Computed values

Formula	Space group	Case	Theory	Hole mass (harmonic mean over directions) [m_e]	experiment
ZnO	F-43m	+3% biaxial strain in the (111) plane	LDA (VWN)	0.349	unstrained ZnO (P63mc): hole mass = 0.59 m_e (overall value)